Computed values

crystal  symmetry  theory  result
OsFeSc4CsTe2  No. 123  r2SCAN  highest magnetic moment on any atom 1.01 Bohr magnetons; saturation magnetic polarisation J_s 0.00 T; energetic preference for ferromagnetism over the lowest-lying alternative ordering -80 meV per magnetic atom
AgMoO6As  No. 33  r²SCAN+rVV10  theoretical energy gap 2.07 eV